According to PET-OMat-S (machine-learned potential), LaTlSTe in No. 160 has a highest zone-center phonon frequency of the computed cell of 210.1 cm-1.